## FePdPtCu (I-4m2)
DFT-r2SCAN results
E<sub>f</sub>: -0.26 eV per atom

## bismuth sulphate (C2/c)
r²SCAN shifted to the HSE06 gap + spin-orbit coupling results
optical absorption edge at 1 μm⁻¹ (direct transitions only): 4.74 eV
theoretical onset energy in excess of the band gap E<sub>g</sub>: 0.11 eV
optical absorption edge at 10 μm⁻¹ (direct transitions only): 4.91 eV
589 nm absorption coefficient due to k-conserving transitions: 0.00 per μm
photovoltaic efficiency limit of a 0.5 μm film from direct optical transitions: 0.0 %

## Ca<sub>3</sub>C<sub>3</sub>Se (P1)
DFT-HSE06 results
theoretical energy gap: 1.40 eV

## KTlSe (P2<sub>1</sub>/m)
r²SCAN+rVV10 results
main component V<sub>zz</sub> of the EFG tensor at K: -1.21 ×10²¹ V/m²
η of the EFG at K: 0.42
K quadrupolar coupling constant C<sub>Q</sub> (absolute value): 1.77 MHz
frequency of the uppermost K NQR line: 0.911 MHz
main component V<sub>zz</sub> of the EFG tensor at Tl: -11.5 ×10²¹ V/m²
η of the EFG at Tl: 0.26